Q: What does r2SCANh give for Ba2TiS4 [Pnma] (no spin)?
A: The computed VBM–CBM gap is 3.03 eV.